First-principles data

When the reaction Ru(acac)(CO)2* → Ru(acac)(CO)* + CO* on Ru(0001) (acac: acetylacetonate) is calculated with harmonic transition-state theory on RPBE//rev-vdW-DF2, the 200 °C forward rate constant, log10(k/s⁻¹) is 13.0, the 300 °C forward rate constant, log10(k/s⁻¹) is 13.1, the 400 °C forward rate constant, log10(k/s⁻¹) is 13.1 and the log10 of the backward rate constant in site⁻¹ s⁻¹ at 300 °C and unit coverages is 3.2.
We ran harmonic transition-state theory on RPBE//rev-vdW-DF2 on N₂* dissociation to 2 N* on Mo(110) pre-covered with 23.2 B atoms/nm² (1.12 nm² surface supercell) (remark: the reactant is unbound in this method, so this means little) and found that its 200 °C forward rate constant, log10(k/s⁻¹) is 11.7, its 300 °C forward rate constant, log10(k/s⁻¹) is 12.0 and its 400 °C forward rate constant, log10(k/s⁻¹) is 12.2.